SbN₂Te₂ (C2/m) by r2SCAN+rVV10 (remark: metallic, and in good metals electrons carry most of the heat) -> Pugh ratio (K/G) 2.16, P-wave velocity V_P 2.20 km/s, sound velocity v_T (shear mode) 1.18 km/s, average acoustic velocity 1.32 km/s, T_D 127 K, minimum phonon thermal conductivity 0.27 W/mK
RbSrMnBr5 (C2/c) by r2SCAN+U+rVV10 -> E_hull 78 meV per atom, mass density 3.50 g cm⁻³